Calculated properties

Nb3N in C2/m by DFT-r2SCAN → E_f -0.72 eV/atom
Cu2ZnMnAs2O8 in P1 by r²SCAN+U → E_f -1.37 eV/atom
Mn2CsSbBr2 in P-42m by r²SCAN+rVV10 → E_f -1.01 eV/atom
Au2ZrAsP in Pmmn by r²SCAN+rVV10 → E_f -0.59 eV/atom
AlO(NO3) in P61 by DFT-r2SCAN → E_f -1.43 eV/atom
SnIrTeSe6 in P-31c by r²SCAN+rVV10 → E_f -0.30 eV/atom
V2OS3 in P2_1/m by DFT-r2SCAN → E_f -1.38 eV/atom
MgLiCsH4 in I4/mmm by DFT-r2SCAN → E_f -0.29 eV/atom